First-principles data

With r2SCAN, we obtain for Ti4CoBi2 (space group I4/mcm) a computed band-gap energy of 0.00 eV.
With r2SCAN, we obtain for the (0001) surface of Sr5Ta4O15 (space group P-3c1) a surface energy of 0.83 J/m².
Calculations on Sc3Ge7 (space group Cmmm) with r2SCAN yield a ΔE_f of -0.46 eV per atom.
With r2SCAN+rVV10, we obtain for the (11-20) surface of ZnSnBiAs (space group R3m) a surface energy of 0.51 J/m².
With r2SCAN, we obtain for the (113) surface plane of Mn2Pd9Tl (space group P4/mmm) a work function φ of 4.67 eV.
Calculations on the (310) surface of Hg2ZnS3 (space group Cmc21) with r2SCAN yield a surface energy of 0.29 J/m².
Calculations on VP4 (vanadium tetraphosphide) (space group C2/c) with HSEsol yield a computed minimum direct band gap of 1.16 eV, a ρ of 3.59 g/cm^3 and an E_compound − E_competing phases of -65 meV atom⁻¹.
With r2SCANh, we obtain for Li3TlNb8O22 (space group P1) a computed band-gap energy of 3.19 eV.